Computed values

## RbBi2BrF6 in P-3m1, No. 164
r2SCAN+rVV10 results
volumetric mass density: 6.63 g cm⁻³
signed distance to the hull of all other phases (positive above): 26 meV atom⁻¹
crystal binding energy relative to isolated atoms: 3.79 eV/atom

## As4Te2S3 in P21/m, No. 11
r2SCAN+D4 results
E_form: -0.06 eV/atom

## BaMn(CO3)F2 in P63/m, No. 176
r2SCAN+U results
volumetric mass density: 4.67 g cm⁻³
signed distance to the hull of all other phases (positive above): 7 meV atom⁻¹

## V2BeB2 in Immm
r2SCAN meta-GGA results
atomic volume: 8.7 Å3/atom